Simulation summary

Within r²SCAN+rVV10, Bi4GeTe7 (#164) is found to have a mean electron mass of 0.30 m_e. In experiments on Bi4GeTe7 (P-3m1), the electron mass is 0.27 m_e (conductivity mass, strongly degenerate n-type, reflectivity).
Within r2SCAN, YTaIr (Imma) is found to have a states at the Fermi level of 0.66 per eV per atom.